First-principles data

We ran HSE06 on r²SCAN geometries on cubic SrTiO3 (Pm-3m) with W on 12.5% of the Ti sites (2.1×10²¹ cm⁻³) (periodic array of neutral dopants, at the undoped r2SCAN lattice, no spin-orbit coupling) (remark: not checked against measurements) and found that its ε_F − ε_c for rigid undoped-host bands at matched electron concentration is 0.378 eV and its DOS(E_F) of the pristine host under equivalent rigid-band electron doping is 1.6e+22 per eV per cm³.

We ran LAK on r²SCAN geometries on F-43m BAs containing 5.7×10²⁰ cm⁻³ of S_As defects (1.56% of As sites) (periodic dopants in the neutral charge state, lattice vectors of the r2SCAN-relaxed undoped host, spin-orbit effects omitted) (remark: not checked against measurements) and found that its Fermi energy above the conduction band edge for jellium doping of the pure host to the same electron density is 0.192 eV.

We ran TASK on r²SCAN geometries on ZnO (space group P6_3mc) doped with 5.9×10²⁰ cm⁻³ of Br replacing 1.39% of the O atoms (periodic dopants in the neutral charge state, lattice vectors of the r2SCAN-relaxed undoped host, spin-orbit effects omitted) (remark: not checked against measurements) and found that its penetration of the Fermi level into the conduction band is 0.789 eV.

When Zn2SnO4 (P4122) with a 3.12% W fraction on the Zn sublattice (7.7×10²⁰ cm⁻³) (dopants: neutral and periodic, site neighbors: 6 O, lattice: undoped r2SCAN, site symmetry: 2, SOC: off) is calculated with TASK on r²SCAN geometries (remark: not checked against measurements), the ε_F − ε_c for rigid undoped-host bands at matched electron concentration is 0.888 eV and the DOS(E_F) of the pristine host under equivalent rigid-band electron doping is 1.6e+21 per eV per cm³.

We ran TASK on r²SCAN geometries on Br-doped In2O3 (Ia-3, 9.5×10²⁰ cm⁻³, 2.08% of O sites substituted) (periodic dopants in the neutral charge state, lattice vectors of the r2SCAN-relaxed undoped host, spin-orbit effects omitted) (remark: not checked against measurements) and found that its penetration of the Fermi level into the conduction band is 1.109 eV.

When AlP (F-43m) with Sn on 6.25% of the Al sites (1.5×10²¹ cm⁻³) (periodic array of neutral dopants, at the undoped r2SCAN lattice, no spin-orbit coupling) is calculated with TASK on r²SCAN geometries (remark: not checked against measurements), the ε_F − ε_c for rigid undoped-host bands at matched electron concentration is 0.550 eV and the DOS(E_F) of the pristine host under equivalent rigid-band electron doping is 5.1e+21 per eV per cm³.

When ZnO (P63mc) with Ti on 6.25% of the Zn sites (2.6×10²¹ cm⁻³) (periodic array of neutral dopants, at the undoped r2SCAN lattice, site symmetry m, no spin-orbit coupling) is calculated with TASK on r²SCAN geometries (remark: not checked against measurements; another form is close in energy, and other methods may prefer it), the ε_F − ε_c for rigid undoped-host bands at matched electron concentration is 1.711 eV and the DOS(E_F) of the pristine host under equivalent rigid-band electron doping is 3.2e+21 per eV per cm³.

When cubic BN (F-43m) containing 1.3×10²¹ cm⁻³ substitutional Si on B sites (1.56% site fraction) (periodic dopants in the neutral charge state, lattice vectors of the r2SCAN-relaxed undoped host, spin-orbit effects omitted) is calculated with r2SCAN meta-GGA (remark: not checked against measurements), the penetration of the Fermi level into the conduction band is 0.471 eV.

When SnO2 (P42/mnm) doped on the O site at an atomic ratio I/(I + O) = 1.04% (5.7×10²⁰ cm⁻³) (q = 0 dopants in a periodic supercell, undoped-host r2SCAN lattice parameters, site symmetry C_s, scalar-relativistic) is calculated with TASK on r²SCAN geometries (remark: not checked against measurements; another form is close in energy, and other methods may prefer it), the penetration of the Fermi level into the conduction band is 0.814 eV.

We ran TASK on r²SCAN geometries on cubic BN (F-43m) containing 1.3×10²¹ cm⁻³ substitutional Ge on B sites (1.56% site fraction) (periodic dopants in the neutral charge state, lattice vectors of the r2SCAN-relaxed undoped host, spin-orbit effects omitted) (remark: not checked against measurements) and found that its penetration of the Fermi level into the conduction band is 0.502 eV.

When anatase TiO2 (I41/amd) doped with Sb on 3.12% of the Ti sites (9.1×10²⁰ cm⁻³) (periodic dopants in the neutral charge state, lattice vectors of the r2SCAN-relaxed undoped host, spin-orbit effects omitted) is calculated with TASK on r²SCAN geometries (remark: not checked against measurements), the penetration of the Fermi level into the conduction band is 0.295 eV.

When cubic BN (F-43m) with Ge on 6.25% of the B sites (5.3×10²¹ cm⁻³) (periodic array of neutral dopants, at the undoped r2SCAN lattice, no spin-orbit coupling) is calculated with r2SCAN meta-GGA (remark: not checked against measurements), the ε_F − ε_c for rigid undoped-host bands at matched electron concentration is 1.126 eV and the DOS(E_F) of the pristine host under equivalent rigid-band electron doping is 8e+21 per eV per cm³.

When γ-InSe (R3m) with Cl on 2% of the Se sites (3.4×10²⁰ cm⁻³) (bulk layered crystal, periodic array of neutral dopants, site beside 3 In (in its layer's upper half, along z), at the undoped r2SCAN+rVV10 lattice, no spin-orbit coupling) is calculated with LAK on r²SCAN+rVV10 geometries (remark: not checked against measurements), the ε_F − ε_c for rigid undoped-host bands at matched electron concentration is 0.608 eV and the DOS(E_F) of the pristine host under equivalent rigid-band electron doping is 4e+21 per eV per cm³.

When Zn2SnO4 (P4122) with 12.5% of the Sn sites occupied by Sb (1.5×10²¹ cm⁻³) (periodic dopants in the neutral charge state, lattice vectors of the r2SCAN-relaxed undoped host, spin-orbit effects omitted) is calculated with r2SCAN meta-GGA (remark: not checked against measurements; the Fermi level is uncertain), the penetration of the Fermi level into the conduction band is 1.361 eV.

We ran HSE06 on r²SCAN geometries on Se-doped BAs (F-43m, 3.12% of As sites substituted, 1.1×10²¹ cm⁻³) (periodic dopants in the neutral charge state, lattice vectors of the r2SCAN-relaxed undoped host, spin-orbit effects omitted) (remark: not checked against measurements) and found that its ε_F − ε_c for rigid undoped-host bands at matched electron concentration is 0.307 eV and its DOS(E_F) of the pristine host under equivalent rigid-band electron doping is 6.7e+21 per eV per cm³.

When 1.4×10²¹ cm⁻³ Si-doped InAlP2 (P-4m2 host, In-site dopant fraction 12.5%) (ordered alloy, periodically repeated neutral dopants, lattice constants fixed at the undoped r2SCAN values, no SOC) is calculated with r2SCAN meta-GGA (remark: not checked against measurements), the ε_F − ε_c for rigid undoped-host bands at matched electron concentration is 0.377 eV and the DOS(E_F) of the pristine host under equivalent rigid-band electron doping is 7.2e+21 per eV per cm³.

We ran LAK on r²SCAN geometries on rhombohedral InGaZnO4 (R3m) with Br substituting for 6.25% of the O (3.1×10²¹ dopants per cm³) (Ga, Zn in separate layers, ordered array of neutral dopants, site adjacent to 1 Ga and 3 Zn atoms, undoped-host r2SCAN cell, site point group 3m, SOC off) (remark: not checked against measurements; the structure may be peculiar to so small a cell) and found that its Fermi energy above the conduction band edge for jellium doping of the pure host to the same electron density is 1.961 eV.

We ran r2SCAN meta-GGA on cubic SrTiO3 (Pm-3m) containing 2.1×10²¹ cm⁻³ substitutional Nb on Ti sites (12.5% site fraction) (periodic dopants in the neutral charge state, lattice vectors of the r2SCAN-relaxed undoped host, spin-orbit effects omitted) (remark: not checked against measurements; forms that distort the whole host were lower) and found that its ε_F − ε_c for rigid undoped-host bands at matched electron concentration is 0.220 eV and its DOS(E_F) of the pristine host under equivalent rigid-band electron doping is 1.6e+22 per eV per cm³.

When F-43m AlP containing 3.8×10²⁰ cm⁻³ of S_P defects (1.56% of P sites) (periodic dopants in the neutral charge state, lattice vectors of the r2SCAN-relaxed undoped host, spin-orbit effects omitted) is calculated with HSE06 on r²SCAN geometries (remark: not checked against measurements), the ε_F − ε_c for rigid undoped-host bands at matched electron concentration is 0.241 eV and the DOS(E_F) of the pristine host under equivalent rigid-band electron doping is 2.6e+21 per eV per cm³.

When C-doped BAs (F-43m, 3.12% of B sites substituted, 1.1×10²¹ cm⁻³) (periodic dopants in the neutral charge state, lattice vectors of the r2SCAN-relaxed undoped host, spin-orbit effects omitted) is calculated with LAK on r²SCAN geometries (remark: not checked against measurements), the ε_F − ε_c for rigid undoped-host bands at matched electron concentration is 0.292 eV and the DOS(E_F) of the pristine host under equivalent rigid-band electron doping is 6.6e+21 per eV per cm³.

We ran r2SCAN meta-GGA on C2/m β-Ga2O3 with 8.33% Ta-for-Ga substitution (3.2×10²¹ dopants per cm³) (charge-neutral periodic doping, site bonded to 6 oxygen atoms, cell fixed to the undoped r2SCAN lattice, dopant site symmetry m, no spin-orbit interaction) (remark: not checked against measurements; the band is ill-defined, so it's taken as rigid; dopant states pin the Fermi level, so the carrier count is an estimate) and found that its penetration of the Fermi level into the conduction band is 1.567 eV.

When 3C-SiC (F-43m) with Se on 1.56% of the C sites (7.6×10²⁰ cm⁻³) (periodic array of neutral dopants, at the undoped r2SCAN lattice, no spin-orbit coupling) is calculated with TASK on r²SCAN geometries (remark: not checked against measurements), the ε_F − ε_c for rigid undoped-host bands at matched electron concentration is 0.688 eV and the DOS(E_F) of the pristine host under equivalent rigid-band electron doping is 3.7e+21 per eV per cm³.

We ran r2SCAN meta-GGA on CdTe (F-43m) with Cl on 3.12% of the Te sites (4.5×10²⁰ cm⁻³) (periodic array of neutral dopants, at the undoped r2SCAN+rVV10 lattice, no spin-orbit coupling) (remark: not checked against measurements; the Fermi level is uncertain; the sampled k-points may miss some valleys) and found that its penetration of the Fermi level into the conduction band is 0.950 eV.

When ZnO (space group P6_3mc) doped with 5.9×10²⁰ cm⁻³ of I replacing 1.39% of the O atoms (periodic dopants in the neutral charge state, lattice vectors of the r2SCAN-relaxed undoped host, spin-orbit effects omitted) is calculated with LAK on r²SCAN geometries (remark: not checked against measurements), the ε_F − ε_c for rigid undoped-host bands at matched electron concentration is 0.835 eV and the DOS(E_F) of the pristine host under equivalent rigid-band electron doping is 1.4e+21 per eV per cm³.